Simulation summary

Compound & Symmetry & System & Method & Remark & Result \\
\hline
AlCSc$_{2}$Zr & P4/mmm & - & HSE06 hybrid DFT & - & electronic DOS in a window of about ±0.2 eV centered on the Fermi energy 0.317 states/eV per atom \\
Cu2Ir & Cmcm & - & DFT (PBEsol) & - & electronic DOS in a window of about ±0.2 eV centered on the Fermi energy 0.881 states/eV per atom; Hill-averaged shear modulus G$_{H}$ 65.88 GPa; Hill-averaged Young's modulus 179.5 GPa; direction-averaged ω$_{p}$ 3.961 eV; ⟨ρλ⟩ (orientational average) 9.900 10⁻¹⁶ Ω m²; VRH Poisson's ratio 0.362 \\
Ag$_{4}$SbSn & P4/mmm & - & r2SCAN meta-GGA & - & electronic DOS in a window of about ±0.2 eV centered on the Fermi energy 0.347 states/eV per atom \\
Ca$_{2}$Cu$_{3}$Sb & R$\bar{3}$m & with the lattice vectors of Ca$_{2}$Pd$_{3}$Sb & r2SCAN meta-GGA & - & electronic DOS in a window of about ±0.2 eV centered on the Fermi energy 0.483 states/eV per atom; direction-averaged ω$_{p}$ 4.373 eV; Drude plasma frequency for light polarized in the basal plane 3.615 eV; c-axis unscreened plasma energy 5.588 eV; ⟨ρλ⟩ (orientational average) 16.03 10⁻¹⁶ Ω m²; basal-plane ρλ 21.14 10⁻¹⁶ Ω m² \\
Cr3Si-type Nb$_{3}$Rh & - & (001)-plane biaxial strain: -0.75% & AM05 & - & electronic DOS in a window of about ±0.2 eV centered on the Fermi energy 0.772 states/eV per atom; E$_{strained}$ − E$_{unstrained}$ 2.843 meV/atom; avg. in-plane stress (+ = tension) -3.562 GPa \\
TiPd2 & I4/mmm & +2% uniaxial strain along [100] & WC+SOC & - & electronic DOS in a window of about ±0.2 eV centered on the Fermi energy 0.635 states/eV per atom; Fermi velocity averaged over the Fermi surface 3.348 10⁵ m/s \\
AlCZr$_{2}$ & R3m & with the lattice vectors of Ti$_{2}$AlC & WC & - & electronic DOS in a window of about ±0.2 eV centered on the Fermi energy 0.681 states/eV per atom; Fermi velocity averaged over the Fermi surface 3.139 10⁵ m/s \\
Nb$_{2}$Rh$_{3}$Ta & P4/mmm & - & DFT-LDA & - & electronic DOS in a window of about ±0.2 eV centered on the Fermi energy 0.810 states/eV per atom \\
LaPtSi2 & R-3m & - & AM05 & - & electronic DOS in a window of about ±0.2 eV centered on the Fermi energy 0.377 states/eV per atom; Fermi velocity averaged over the Fermi surface 5.715 10⁵ m/s \\
CsF$_{6}$LiZn & P312 & - & DFT-LDA & doubtful: it relaxed to a cell whose proportions differ from the given one's by over 8% & electronic DOS in a window of about ±0.2 eV centered on the Fermi energy 0.980 states/eV per atom \\
Ti2Ge & I4/mmm & - & HSE06 hybrid DFT & - & electronic DOS in a window of about ±0.2 eV centered on the Fermi energy 0.438 states/eV per atom; Fermi velocity averaged over the Fermi surface 2.703 10⁵ m/s \\
V$_{3}$W$_{5}$ & P4/mmm & - & DFT (PBEsol) & - & electronic DOS in a window of about ±0.2 eV centered on the Fermi energy 0.516 states/eV per atom; Hill-averaged shear modulus G$_{H}$ 105.5 GPa; Hill-averaged Young's modulus 280.9 GPa; elastic constant C$_{11}$ 463.9 GPa; elastic constant C$_{12}$ 180.3 GPa; elastic constant C$_{13}$ 183.1 GPa \\
C$_{3}$Cr$_{2}$Ta$_{2}$ & C2/m & (010)-plane biaxial strain: +1% & DFT-LDA & - & electronic DOS in a window of about ±0.2 eV centered on the Fermi energy 0.490 states/eV per atom \\
Pd$_{5}$Tl & Cmmm & - & HISS & - & electronic DOS in a window of about ±0.2 eV centered on the Fermi energy 0.369 states/eV per atom \\
Si$_{4}$VW$_{3}$ & Pmmm & - & DFT (PBEsol) & - & electronic DOS in a window of about ±0.2 eV centered on the Fermi energy 0.617 states/eV per atom \\
PdZr & P4/nmm & with the lattice vectors of TaPd & DFT (PBEsol) & - & electronic DOS in a window of about ±0.2 eV centered on the Fermi energy 0.778 states/eV per atom \\